Calculated properties

r²SCAN run on Li2SrCu2P2 [No. 166], (0001)-oriented surface finished: work function = 2.14 eV